Calculated properties

Task: estimate the r2SCAN result for B<sub>5</sub>C<sub>5</sub>Na<sub>4</sub> [Ima2].
Answer: modulus of elasticity in shear 73 GPa and elastic modulus (E) 184 GPa

Q: What does r2SCAN give for C<sub>2</sub>NiSr [P4<sub>1</sub>]?
A: The modulus of elasticity in shear is 68 GPa and the elastic modulus (E) is 168 GPa.